Calculated properties

gaseous Mg(OH)(Me-amd), name: (N,N'-dimethylacetamidinato)(hydroxo)magnesium | ωB97X-D3(BJ) | Mg-O internuclear distance: 1.777 Å | shortest central atom–ligand distance d(Mg–N): 2.029 Å | maximum centre-to-ligand Mg–N distance: 2.035 Å | angle N-Mg-N: 67 ° | θ_min(N–Mg–O): 146 ° | widest N–Mg–O angle: 147 °